Relaxed structures from a DFT study of Al on Si's site at the Si core of the 90° Shockley partial in SiC (F-43m)

They can include metastable forms and reference structures, such as a clean host or a free molecule. Learned potentials proposed many of the starting structures, and made any amorphous part.

The defect in the dipole's cell (AlC288Si287, net moment 1 μB), relaxed in r2SCAN:
576
Lattice="15.0888 -15.1411 0.0158 16.9147 15.1411 -0.0209 0 0 12.3218" pbc="T T T"
C 12.056 -10.416 0.011
Si 13.837 -9.778 0.009
C 8.443 -7.882 0.018
C 13.825 -7.884 0.007
Si 15.608 -7.254 0.006
C 15.646 -5.364 0.005
C 20.928 -5.381 0.006
Si 22.7 -4.785 0.022
Si 6.604 -4.695 0.015
Si 17.432 -4.735 0.003
C 22.753 -2.9 0.024
C 27.844 -2.916 0.007
C 6.528 -2.803 0.009
C 17.538 -2.845 0.001
Si 2.868 -2.202 0.008
Si 14.031 -2.201 0.001
C 2.618 -0.311 0.027
C 14.289 -0.314 0.003
Si 0.811 0.321 0.001
Si 6.053 0.361 0.021
C 16.277 2.211 -0.003
C 27.269 2.158 0.005
Si 18.08 2.843 -0.006
Si 29.045 2.83 -0.006
Si 12.826 2.901 -0.002
C 18.153 4.733 0.001
C 23.549 4.682 0.029
C 12.866 4.766 0.005
Si 25.352 5.333 0.005
Si 14.63 5.379 0.002
Si 19.951 5.355 0.005
C 9.339 7.245 -0.003
C 14.635 7.255 0.006
C 19.966 7.253 0.003
Si 11.104 7.854 0.019
Si 16.4 7.888 0
Si 21.757 7.888 0.008
C 11.081 9.716 0.047
C 16.36 9.774 -0.004
C 21.73 9.789 -0.003
Si 12.826 10.356 0.005
Si 18.125 10.407 -0.008
C 18.023 12.297 -0.018
Si 14.469 12.908 -0.018
Si 10.929 0.504 0.119
Si 23.545 2.758 0.065
Si 24.523 -2.322 0.17
C 25.057 -0.499 0.606
Si 8.804 0.522 1.196
C 26.591 -0.493 1.316
C 9.445 -2.749 1.388
C 13.054 -12.936 1.546
Si 14.815 -12.295 1.55
C 14.74 -10.407 1.548
C 20.033 -10.37 1.531
Si 16.506 -9.771 1.547
C 11.131 -7.887 1.548
C 16.492 -7.885 1.545
C 21.776 -7.881 1.538
Si 12.929 -7.252 1.548
Si 18.262 -7.251 1.544
C 12.967 -5.352 1.547
C 18.293 -5.37 1.543
Si 20.067 -4.753 1.545
Si 14.77 -4.73 1.546
Si 9.373 -4.642 1.503
C 20.15 -2.869 1.54
C 3.802 -2.818 1.546
C 14.878 -2.836 1.548
Si 11.307 -2.166 1.518
Si 16.694 -2.206 1.539
C 22.171 -0.381 1.489
C 16.934 -0.318 1.526
Si 18.76 0.311 1.498
Si 30.175 0.312 1.511
C 3.263 2.227 1.533
C 13.646 2.224 1.54
C 18.96 2.199 1.528
C 8.45 2.334 1.46
Si 20.795 2.805 1.533
Si 4.986 2.902 1.514
Si 15.426 2.852 1.539
Si 10.206 2.954 1.527
C 15.495 4.738 1.542
C 20.846 4.709 1.543
C 26.245 4.667 1.539
C 10.22 4.801 1.538
Si 6.697 5.404 1.508
Si 11.991 5.385 1.545
Si 17.275 5.368 1.541
C 17.288 7.258 1.541
C 22.667 7.252 1.55
Si 13.748 7.875 1.547
Si 19.069 7.888 1.541
C 13.712 9.751 1.549
C 19.034 9.783 1.535
Si 15.461 10.395 1.536
Si 20.815 10.425 1.536
C 15.368 12.281 1.524
Si 17.107 12.928 1.522
C 16.89 14.82 1.517
Si 11.132 -9.802 1.552
Si 23.546 -7.291 1.55
Si 7.546 -7.224 1.561
C 23.542 -5.444 1.559
C 7.548 -5.294 1.55
Si 25.291 -4.837 1.625
Si 21.924 -2.272 1.554
Si 26.965 -2.328 1.555
Si 5.591 -2.169 1.577
C 5.333 -0.268 1.607
C 11.734 -0.294 1.584
Si 3.476 0.341 1.56
Si 13.492 0.335 1.555
Si 26.27 2.729 1.552
Si 22.655 5.33 1.568
C 11.988 7.246 1.556
C 25.263 -2.994 1.715
C 24.384 2.108 1.657
Si 23.92 0.234 1.869
C 9.127 -0.202 2.91
Al 8.556 -2.121 3.032
C 29.279 -0.336 3.011
Si 21.34 0.269 3.019
Si 27.402 0.266 2.963
Si 7.586 2.952 3.017
C 7.58 4.804 3.044
C 15.717 -12.927 3.088
Si 17.466 -12.286 3.091
C 12.052 -10.423 3.089
C 17.397 -10.403 3.086
Si 13.834 -9.781 3.087
Si 19.15 -9.761 3.081
C 8.443 -7.883 3.097
C 13.824 -7.887 3.086
C 19.133 -7.889 3.082
Si 15.607 -7.256 3.085
Si 20.895 -7.273 3.08
Si 10.236 -7.223 3.084
C 15.646 -5.366 3.084
C 20.904 -5.416 3.085
C 10.257 -5.3 3.072
Si 22.669 -4.845 3.092
Si 12.075 -4.701 3.086
Si 17.431 -4.736 3.083
Si 6.632 -4.636 3.096
C 22.676 -3.019 3.089
C 27.847 -2.902 3.102
C 12.156 -2.802 3.093
C 17.535 -2.848 3.08
C 6.54 -2.714 3.098
Si 2.861 -2.205 3.089
Si 14.011 -2.194 3.088
Si 19.325 -2.224 3.077
C 2.627 -0.31 3.087
C 14.287 -0.308 3.106
C 19.545 -0.335 3.056
Si 0.824 0.322 3.07
Si 16.1 0.323 3.082
Si 10.872 0.374 3.097
C 16.283 2.211 3.077
C 21.658 2.156 3.096
C 27.245 2.164 3.065
C 5.832 2.34 3.066
C 11.03 2.26 3.062
Si 18.086 2.84 3.073
Si 29.034 2.82 3.06
Si 12.797 2.867 3.077
C 12.851 4.744 3.084
C 18.157 4.733 3.078
C 23.546 4.682 3.129
Si 25.353 5.332 3.087
Si 9.344 5.404 3.074
Si 14.621 5.367 3.082
Si 19.955 5.355 3.083
C 14.629 7.247 3.085
C 9.338 7.255 3.082
C 19.971 7.257 3.08
Si 11.107 7.85 3.102
Si 16.396 7.883 3.081
Si 21.765 7.9 3.086
C 11.09 9.701 3.129
C 16.357 9.77 3.077
C 21.747 9.811 3.076
Si 12.826 10.359 3.095
Si 18.121 10.404 3.074
C 18.02 12.294 3.065
Si 14.464 12.917 3.056
Si 6.005 0.491 3.193
Si 23.534 2.759 3.185
Si 24.356 -2.347 3.267
C 23.844 -0.513 3.732
Si 8.149 0.518 4.266
C 22.304 -0.502 4.404
C 26.734 -0.38 4.548
C 13.04 -12.939 4.622
Si 14.81 -12.3 4.627
C 14.736 -10.41 4.628
C 20.033 -10.367 4.629
Si 11.15 -9.779 4.629
Si 16.504 -9.774 4.626
C 11.141 -7.874 4.623
C 16.489 -7.888 4.625
C 21.778 -7.879 4.622
Si 18.259 -7.255 4.622
Si 23.547 -7.281 4.638
Si 7.545 -7.227 4.637
Si 12.934 -7.247 4.624
C 12.972 -5.351 4.621
C 18.288 -5.377 4.623
C 23.544 -5.427 4.645
C 7.548 -5.3 4.633
Si 20.06 -4.767 4.623
Si 9.371 -4.65 4.634
Si 14.773 -4.73 4.623
C 20.135 -2.893 4.62
C 3.786 -2.835 4.634
C 14.883 -2.84 4.622
Si 21.906 -2.328 4.611
Si 26.959 -2.271 4.632
Si 5.561 -2.174 4.62
Si 16.694 -2.206 4.619
C 16.934 -0.319 4.619
Si 3.426 0.338 4.639
Si 13.436 0.34 4.646
Si 18.74 0.315 4.602
Si 30.153 0.309 4.57
C 3.259 2.228 4.619
C 13.637 2.224 4.621
C 18.947 2.204 4.617
C 8.438 2.331 4.559
Si 15.424 2.848 4.618
Si 20.775 2.819 4.621
Si 26.34 2.809 4.637
Si 4.984 2.906 4.621
Si 10.199 2.912 4.598
C 15.493 4.735 4.622
C 20.839 4.719 4.627
C 26.28 4.712 4.622
C 10.216 4.775 4.61
Si 22.648 5.342 4.649
Si 6.699 5.403 4.595
Si 11.985 5.375 4.626
Si 17.275 5.364 4.62
C 11.987 7.239 4.639
C 17.287 7.254 4.62
C 22.663 7.257 4.631
Si 13.748 7.869 4.627
Si 19.068 7.884 4.62
C 13.715 9.743 4.628
C 19.03 9.777 4.615
Si 15.461 10.396 4.616
Si 20.809 10.416 4.614
C 15.367 12.286 4.603
Si 17.108 12.93 4.603
C 16.891 14.823 4.583
Si 25.3 -4.825 4.684
C 25.278 -2.973 4.74
C 9.438 -2.76 4.691
Si 11.276 -2.166 4.659
C 5.186 -0.291 4.675
C 11.579 -0.268 4.693
C 24.558 2.142 4.741
Si 24.988 0.26 4.954
C 7.827 -0.29 5.975
Si 21.513 0.26 6.048
Si 8.339 -2.16 6.098
C 19.632 -0.338 6.102
C 29.362 -0.339 6.126
Si 27.568 0.264 6.081
C 21.69 2.157 6.138
C 5.876 2.254 6.146
Si 7.587 2.941 6.107
C 7.578 4.794 6.131
Si 9.344 5.391 6.149
C 18.024 12.298 6.149
Si 14.47 12.908 6.144
C 15.712 -12.928 6.169
Si 17.46 -12.285 6.171
C 12.056 -10.416 6.171
C 17.397 -10.399 6.167
Si 13.837 -9.778 6.17
Si 19.149 -9.744 6.162
C 8.443 -7.883 6.178
C 13.824 -7.884 6.167
C 19.138 -7.871 6.163
Si 15.608 -7.254 6.166
Si 20.906 -7.253 6.162
Si 10.244 -7.243 6.168
C 15.646 -5.364 6.165
C 20.927 -5.381 6.167
C 10.276 -5.342 6.159
Si 22.7 -4.785 6.183
Si 6.603 -4.697 6.17
Si 12.09 -4.716 6.164
Si 17.432 -4.735 6.163
C 22.753 -2.9 6.185
C 27.844 -2.916 6.169
C 6.525 -2.806 6.167
C 12.204 -2.823 6.165
C 17.538 -2.845 6.16
Si 2.869 -2.202 6.174
Si 14.032 -2.201 6.165
Si 19.336 -2.221 6.152
C 2.625 -0.31 6.188
C 14.292 -0.314 6.164
Si 0.814 0.322 6.161
Si 16.092 0.323 6.152
Si 6.056 0.359 6.18
C 16.278 2.211 6.159
C 27.269 2.158 6.166
C 11.069 2.348 6.154
Si 18.08 2.843 6.155
Si 23.545 2.757 6.226
Si 29.045 2.83 6.154
Si 12.825 2.9 6.16
C 18.153 4.733 6.162
C 23.549 4.682 6.19
C 12.866 4.766 6.166
Si 25.352 5.333 6.166
Si 14.63 5.379 6.164
Si 19.95 5.355 6.166
C 9.339 7.244 6.159
C 14.635 7.256 6.167
C 19.966 7.252 6.163
Si 11.104 7.854 6.181
Si 16.4 7.888 6.161
Si 21.756 7.887 6.167
C 11.081 9.716 6.209
C 16.36 9.774 6.158
C 21.729 9.788 6.158
Si 12.827 10.356 6.167
Si 18.125 10.408 6.155
Si 24.523 -2.322 6.331
Si 10.924 0.502 6.285
C 25.057 -0.499 6.767
Si 8.805 0.507 7.336
C 26.591 -0.493 7.477
C 9.411 -2.736 7.629
C 22.171 -0.381 7.65
C 8.449 2.32 7.629
C 13.055 -12.936 7.707
Si 14.816 -12.296 7.71
C 14.74 -10.407 7.708
C 20.032 -10.368 7.691
Si 11.133 -9.806 7.714
Si 16.507 -9.771 7.707
C 11.133 -7.893 7.71
C 16.492 -7.885 7.705
C 21.775 -7.88 7.7
Si 12.931 -7.255 7.709
Si 18.262 -7.251 7.704
Si 23.546 -7.291 7.711
Si 7.547 -7.231 7.72
C 12.97 -5.355 7.709
C 18.293 -5.37 7.703
C 23.542 -5.444 7.72
C 7.551 -5.3 7.71
Si 20.067 -4.753 7.706
Si 9.372 -4.667 7.672
Si 14.773 -4.731 7.707
C 20.15 -2.869 7.7
C 3.823 -2.815 7.717
C 14.884 -2.837 7.709
Si 21.924 -2.271 7.714
Si 26.964 -2.328 7.716
Si 5.613 -2.153 7.726
Si 11.335 -2.16 7.687
Si 16.697 -2.206 7.7
C 11.745 -0.298 7.748
C 16.936 -0.318 7.686
Si 3.482 0.342 7.723
Si 13.498 0.331 7.716
Si 18.761 0.311 7.659
Si 30.175 0.312 7.671
C 3.263 2.228 7.693
C 13.646 2.221 7.701
C 18.96 2.199 7.689
Si 26.27 2.728 7.713
Si 20.795 2.805 7.694
Si 4.983 2.904 7.676
Si 10.201 2.949 7.687
Si 15.426 2.851 7.701
C 15.495 4.737 7.703
C 20.846 4.709 7.704
C 26.245 4.666 7.7
C 10.219 4.797 7.7
Si 22.655 5.329 7.728
Si 6.696 5.405 7.67
Si 11.989 5.383 7.706
Si 17.275 5.369 7.702
C 11.988 7.245 7.718
C 17.29 7.259 7.702
C 22.667 7.252 7.711
Si 13.747 7.874 7.708
Si 19.071 7.891 7.702
C 13.712 9.75 7.71
C 19.039 9.787 7.697
Si 15.461 10.395 7.698
Si 20.821 10.429 7.696
C 15.368 12.281 7.686
Si 17.107 12.928 7.686
C 16.892 14.821 7.677
Si 25.291 -4.836 7.786
C 5.338 -0.261 7.772
C 24.384 2.107 7.818
C 25.262 -2.994 7.876
Si 23.92 0.233 8.03
C 9.094 -0.276 9.067
Si 27.402 0.266 9.124
C 15.717 -12.927 9.249
C 12.053 -10.425 9.25
C 17.396 -10.403 9.247
Si 13.835 -9.783 9.248
Si 19.149 -9.76 9.241
C 13.826 -7.889 9.247
C 19.132 -7.888 9.243
Si 15.608 -7.257 9.246
Si 20.894 -7.272 9.241
Si 10.24 -7.234 9.246
C 15.648 -5.367 9.245
C 20.903 -5.415 9.246
C 10.261 -5.308 9.234
Si 12.083 -4.707 9.247
Si 17.432 -4.736 9.244
C 17.537 -2.848 9.241
Si 2.869 -2.202 9.25
Si 19.326 -2.224 9.238
Si 8.602 -2.113 9.188
C 2.628 -0.308 9.248
C 19.546 -0.335 9.217
C 29.28 -0.336 9.171
Si 0.825 0.323 9.231
Si 16.104 0.324 9.244
Si 21.34 0.269 9.18
C 11.016 2.24 9.221
C 16.284 2.212 9.238
C 27.245 2.163 9.225
C 5.825 2.348 9.228
Si 18.087 2.841 9.234
Si 29.034 2.818 9.221
Si 12.791 2.857 9.237
Si 7.579 2.95 9.177
C 12.846 4.737 9.244
C 18.159 4.735 9.239
C 7.579 4.803 9.204
Si 25.353 5.329 9.248
Si 9.342 5.402 9.235
Si 14.619 5.364 9.243
Si 19.957 5.358 9.243
C 14.628 7.245 9.246
C 9.337 7.254 9.243
C 19.977 7.264 9.241
Si 16.396 7.883 9.242
Si 21.773 7.905 9.246
C 16.359 9.77 9.238
C 21.762 9.828 9.237
Si 18.124 10.406 9.235
C 18.025 12.296 9.226
Si 14.463 12.916 9.217
Si 17.465 -12.286 9.252
C 8.443 -7.885 9.258
Si 22.669 -4.844 9.253
Si 6.655 -4.641 9.255
C 22.676 -3.019 9.25
C 27.846 -2.902 9.263
C 12.169 -2.806 9.256
C 6.646 -2.671 9.254
Si 14.025 -2.195 9.25
C 14.293 -0.309 9.268
Si 10.866 0.351 9.252
C 21.658 2.157 9.257
Si 23.534 2.758 9.347
C 23.546 4.681 9.29
Si 11.107 7.849 9.263
C 11.09 9.701 9.29
Si 12.826 10.359 9.255
Si 24.356 -2.347 9.428
Si 6.011 0.499 9.368
C 23.844 -0.513 9.893
Si 8.115 0.513 10.423
C 22.304 -0.502 10.566
C 26.734 -0.38 10.709
Si 30.153 0.309 10.731
C 8.439 2.323 10.712
C 16.89 14.823 10.743
C 13.04 -12.939 10.783
Si 14.809 -12.301 10.788
C 14.736 -10.411 10.79
C 20.031 -10.364 10.79
Si 11.151 -9.783 10.79
Si 16.504 -9.774 10.788
C 11.143 -7.879 10.784
C 16.49 -7.888 10.787
C 21.777 -7.878 10.781
Si 18.259 -7.255 10.784
Si 23.546 -7.281 10.798
Si 7.546 -7.232 10.799
Si 12.936 -7.25 10.786
C 12.975 -5.354 10.782
C 18.288 -5.377 10.785
C 23.544 -5.427 10.806
C 7.551 -5.302 10.795
Si 20.06 -4.766 10.784
Si 25.3 -4.825 10.845
Si 9.369 -4.667 10.786
Si 14.776 -4.731 10.784
C 20.136 -2.893 10.782
C 3.808 -2.831 10.785
C 14.889 -2.841 10.783
C 9.404 -2.736 10.769
Si 21.906 -2.328 10.773
Si 26.959 -2.271 10.793
Si 5.583 -2.155 10.794
Si 11.296 -2.162 10.811
Si 16.699 -2.206 10.781
C 5.178 -0.286 10.842
C 11.577 -0.271 10.85
C 16.936 -0.319 10.781
Si 3.423 0.336 10.805
Si 13.44 0.34 10.805
Si 18.741 0.315 10.763
C 3.257 2.228 10.782
C 13.636 2.223 10.781
C 18.948 2.205 10.778
Si 15.424 2.848 10.778
Si 20.776 2.82 10.782
Si 26.34 2.808 10.799
Si 4.98 2.909 10.781
Si 10.194 2.907 10.757
C 15.493 4.735 10.782
C 20.84 4.72 10.788
C 26.28 4.711 10.783
C 10.215 4.771 10.77
Si 22.648 5.341 10.81
Si 6.698 5.404 10.754
Si 11.984 5.373 10.786
Si 17.275 5.365 10.78
C 11.986 7.237 10.799
C 17.289 7.256 10.781
C 22.665 7.259 10.792
Si 13.747 7.868 10.788
Si 19.07 7.886 10.781
C 13.715 9.742 10.789
C 19.036 9.78 10.775
Si 15.461 10.396 10.776
Si 20.816 10.42 10.776
C 15.367 12.286 10.762
Si 17.107 12.93 10.761
C 25.277 -2.973 10.901
C 24.558 2.142 10.902
Si 24.988 0.26 11.115
C 7.84 -0.284 12.146
Si 21.513 0.26 12.209
Si 27.567 0.264 12.242
C 15.711 -12.928 12.331
Si 17.459 -12.285 12.332
C 17.396 -10.399 12.329
Si 19.148 -9.744 12.324
C 19.138 -7.871 12.325
Si 20.906 -7.253 12.323
Si 10.243 -7.242 12.324
C 10.276 -5.34 12.309
Si 12.089 -4.716 12.322
C 12.203 -2.822 12.319
Si 8.345 -2.157 12.268
Si 19.336 -2.221 12.314
C 19.633 -0.338 12.263
C 29.362 -0.34 12.287
Si 16.091 0.323 12.313
C 21.69 2.158 12.299
C 5.877 2.255 12.305
C 11.068 2.348 12.312
Si 7.587 2.943 12.262
C 7.578 4.796 12.287
Si 9.344 5.391 12.308
